Formula, Space group, Case, Theory, Remark, γ_surf [J m⁻²]
hexagonal W2MoCrN4, P-6m2, "(11-20) surface, 4.2 Å film", WC, doubtful: it includes the strain energy of another functional's geometry, 2.73